A gallium substitutional on cobalt (site 2 of 2) in Co3Ni (I4/mmm) (1 in every 24 substituted) was studied in MACE-MPA-0 (machine-learned potential), where its energy of substitution equals -0.51 eV. Within rVV10, a copper substitutional on tantalum in tantalum disulphide (R-3m) (1 in every 8 substituted) is found to have a DOS within ~0.4 eV of E_F of 0.481 states/eV per atom. Within GFN1-xTB (tight binding), As substituting for Se (next to 3 Nb) in NbMo3S4Se4 (P-6m2) (1 in 16) (remark: doubtful: it relaxed to a cell whose proportions differ from the given one's by over 8%) is found to have a DOS within ~0.4 eV of E_F of 0.444 states/eV per atom. A neutral aluminum vacancy (site 6 of 9) in Ag2Al9Cu2Ni2 (P3m1) (45-atom supercell) was studied in r2SCAN, where its DOS within ~0.4 eV of E_F equals 0.202 states/eV per atom. A niobium substitutional on rhenium in Li2O3Re (R-3c) (1 in every 8 substituted) was studied in HSE06 (remark: doubtful), where its total magnetization of the cell equals 8 μ_B and its maximum site-projected spin moment equals 2.609 μ_B. Within r2SCAN, a nickel substitutional on germanium in rutile germanium(IV) oxide (1 in every 16 substituted) is found to have an energy of substitution of 3.23 eV. L10 IrNb was studied in HSE06, where its calculated band-gap energy equals 0.00 eV. When IrNb (phase not stated) is measured, the band gap is 0 eV (a metal, no gap). Within r2SCAN, Co6Cu (C2/m) is found to have a longitudinal acoustic velocity (polycrystalline average) of 6.035 km/s, a transverse acoustic velocity v_T in polycrystalline form of 3.219 km/s and a Debye characteristic temperature from elastic data of 482.9 K. Within r2SCAN+rVV10, a neutral Ta-on-Fe antisite in Ta6VFe (I4/mmm) (32-atom cell) is found to have a DOS within ~0.4 eV of E_F of 1.069 states/eV per atom. Within PBEsol, a neutral vanadium vacancy (site 1 of 5) in FeV11 (C2/m) (24-atom supercell) is found to have a DOS within ~0.4 eV of E_F of 1.350 states/eV per atom. Within HSE06+D3, a sheet of ZrPtSSe3 (Cm) (2 layers) (remark: doubtful) is found to have an electron affinity (EA) of 4.59 eV. Within r2SCAN+D3(BJ)-ATM, a zirconium substitutional on calcium in AlCa4Sn3 (C2/c) (1 in every 16 substituted) is found to have a DOS within ~0.4 eV of E_F of 0.300 states/eV per atom. Within HSEsol, the (100) surface of beta-TaNO (P21/c) (14.7 Å film) is found to have an ionization potential of 7.65 eV. Within r2SCAN+D3(BJ)-ATM, a (001) slab of F6GaY (Fm-3m) (4.1 Å thick) is found to have an ionization potential of 8.52 eV. Within PBEsol+SOC, a cobalt substitutional on lithium in CaGaLiN2 (P2_1/c) (25% Co doping) is found to have a total magnetization of the cell of 1.997 μ_B, a maximum site-projected spin moment of 1.728 μ_B and a largest orbital moment magnitude on any atom of 0.156 μ_B. Ga3La2Pt4Si (C222) was studied in HSE06, where its DOS within ~0.4 eV of E_F equals 0.407 states/eV per atom. The (100) surface of CaMg2Cu4 (I4/mmm) (13.1 Å film) was studied in HSE06, where its E_vac − E_F equals 3.83 eV. Within r2SCAN, a neutral hafnium-on-antimony antisite in CHf2Sb (P6_3/mmc) (32-atom cell, μ_i = μ_i(pure element)) is found to have an E_f of 2.36 eV. A manganese substitutional on molybdenum in CrMoV2 (Fm-3m) (1 in every 8 substituted) was studied in PBEsol, where its DOS within ~0.4 eV of E_F equals 0.913 states/eV per atom. A (110) slab of Hf2Rh3Y (P4/mmm) (9.1 Å thick) was studied in HSE06, where its calculated band-gap energy equals 0.00 eV. A neutral C vacancy (site 6 of 6) in TiSi4TaC6 (P3m1) (48-atom cell) was studied in optB88-vdW, where its DOS within ~0.4 eV of E_F equals 0.180 states/eV per atom. Co3CrRh5 (Imm2) was studied in PBEsol (remark: doubtful), where its formation enthalpy equals 0.00 eV per atom. Within PBEsol, a neutral niobium vacancy in AuCNb2 (R-3m) (28-atom cell, μ_i = μ_i(pure element)) is found to have an E_f of 3.96 eV. Within DD-r2SCANH, a neutral H interstitial in Rb2P3 (Fmmm) (30-atom cell) is found to have a calculated largest spacing between adjacent energy levels near the Fermi level of 1.471 eV, a calculated HOMO-LUMO gap of 1.471 eV, a total magnetization of the cell of 1 μ_B and a maximum site-projected spin moment of 0.150 μ_B. A cadmium substitutional on silver (next to 8 Ag and 4 Au) in Ag2Au (Fddd) (1 in every 16 substituted) was studied in PBEsol, where its energy of substitution equals -0.35 eV. A (010) film of CdGeN2 (about 14 Å thick (on the ordered crystal's own axes)) was studied in HSE06, where its calculated band-gap energy equals 2.18 eV. Within PBEsol, a (110) slab of C3Si2Ta (Cmc2_1) (4.9 Å thick) is found to have an E_vac − E_F of 3.42 eV. Within r2SCAN, the (001) surface of NaHF2 (Pnnm) (8.6 Å film) is found to have a surface formation energy of 0.38 J m⁻². Within PBEsol, a neutral selenium-on-silicon antisite in BaNa2Se4Si (I-42m) (32-atom cell, μ_i = μ_i(pure element)) is found to have an E_f of 2.92 eV. Within PET-OMAD-S (machine-learned potential), As4B4GaSb (I-4) is found to have a c44 of 96.65 GPa, a Γ-point frequency of the computational cell's topmost phonon branch of 645.5 cm^-1, a Poisson's ratio from the Hill-averaged bulk and shear moduli of 0.207, a Vickers hardness (empirical model) of 12.19 GPa, a longitudinal acoustic velocity (polycrystalline average) of 6.261 km/s and a transverse acoustic velocity v_T in polycrystalline form of 3.807 km/s. A neutral calcium vacancy in BaBiCaCuO5 (P4mm) (36-atom supercell) was studied in PBEsol, where its DOS within ~0.4 eV of E_F equals 0.227 states/eV per atom. Within SevenNet-0 (machine-learned potential), aluminum orthoniobate (I4_1md) is found to have a formation enthalpy of -2.73 eV per atom.